Compound; Symmetry; Case; Theory; Result
CsSrCl3; P1; under +0.75% shear between [100] and [010]; HSE06@PBE; calculated direct gap E_g,dir 6.448 eV
SnSiO4; I41/a; -; rigid-ion Morse (force field); volume 10.1 Å³ per atom